m-Li2ZrO3, (0 1 0) facet, 13.6 Å film / BLYP / electron affinity: 2.17 eV
AlGaN2 in No. 26 / PBE (remark: doubtful: it includes the strain energy of another functional's geometry) / energy of mixing from GaN and AlN in the P63mc structure: 0.508 meV/atom
BaSrTi2O6 in No. 107 / HSE06 / calculated band gap: 3.29 eV; vs observed: Ba0.5Sr0.5TiO3 (alloy, Pm-3m): optical gap = 3.96 eV (film)
CoNi in No. 166, (11-20) facet, 4.9 Å film / LDA (remark: doubtful: it includes the strain energy of another functional's geometry) / surface energy: 3.30 J/m2
SnSi5Ge6 in No. 25, B-for-Si substitution (B_{Si}) (site 2 of 3), 1 in 10 / LDA / calculated gap between filled and empty levels: 0.000 eV
Pt3Rh in No. 221 / PBEsol (remark: doubtful: the average over energy may be far from the value at the Fermi level itself, and can even change the other way) / density of states within about 0.4 eV of the Fermi level: 1.579 states/eV per atom
Sc2SeTe2 in R3m, sheet, 3 layers / PBE+D3(BJ) (remark: doubtful) / ionization energy: 4.97 eV
cubic V4GaS8, (0 0 1) facet, 9.7 Å film / SevenNet-l3i5 (machine-learned potential) / surface energy: 0.28 J/m2
LiPd2Tl in No. 139, Cd-for-Tl substitution (Cd_{Tl}), 1 in 8 / PBE / substitution energy: -0.30 eV
Cd5S3Se2 in No. 160, (11-20) facet, 8.5 Å film / PET-OMat-S (machine-learned potential) / surface energy: 0.29 J/m2
ZrTiN2 in No. 166, neutral vacant N site (Va_{N}), 28-atom cell, from the pure elements / PBE / defect formation energy: 2.71 eV
Ge2Sb2Te5 in No. 8 / r2SCAN / lattice constant a: 13.59 Å / lattice constant b: 6.083 Å / lattice constant c: 9.589 Å / density: 5.954 g/cm³ / mean distance to the nearest neighbour: 2.817 Å / β of the conventional cell: 133.8 °; vs observed: Ge2Sb2Te5 (trigonal, P-3m1): density = 6.35 g/cm³ (single crystal, X-ray density)
SnGe2Si5 in Cm / MACE-MPA-0 (machine-learned potential) / volume: 22.8 Å³/atom
SrBiO2I in No. 63, (1 0 0) facet, 5.9 Å film / HSEsol / calculated band gap: 3.62 eV
SnGe2SeTe2 in No. 156, (11-20) facet, 6.4 Å film / rSCAN (remark: doubtful: the cell's symmetry or starting geometry may have kept it from a lower structure) / ionization energy: 5.03 eV
SiGeO4 in No. 186 / LDA (remark: doubtful: the cell and its end members may not have kept one structure) / energy of mixing from SiO2 and GeO2 in the P63/mmc structure: 3.466 meV/atom
W3MoSe4Te4 in No. 25, Bi-for-Te substitution (Bi_{Te}) (next to 1 Mo and 2 W), 1 in 8 / SevenNet-0 (machine-learned potential) (remark: doubtful: it includes the strain energy of another functional's geometry) / substitution energy: 0.92 eV
MgZnSi2O6 in No. 146, neutral F at an interstitial site (F_{i}), 40-atom cell, from the pure elements / r2SCAN (remark: doubtful: it includes the strain energy of another functional's geometry) / defect formation energy: 2.02 eV
Ti2SiGe in No. 47 / PBEsol / lattice constant a: 3.633 Å / lattice constant b: 3.764 Å / lattice constant c: 4.344 Å
YSeH in No. 187, (11-20) facet, 3.8 Å film / LAK (remark: doubtful: it includes the strain energy of another functional's geometry) / surface energy: 0.76 J/m2
In2GaAl2N5 in No. 44 / PET-OMat-S (machine-learned potential) / elastic Debye temperature: 560.0 K
TaNbC in No. 156, neutral vacant Ta site (Va_{Ta}), 27-atom cell, from the pure elements / PBEsol / defect formation energy: 5.27 eV
PtPdSi2 in No. 11, (0 1 0) facet, 3.6 Å film / LDA / mean distance to the nearest neighbour: 2.398 Å / distance between the film's outermost nuclei: 2.593 Å / shortest distance between two atoms: 2.391 Å
In3Ga3S3Te2Se, sheet / PBEsol / energy of formation: -0.45 eV/atom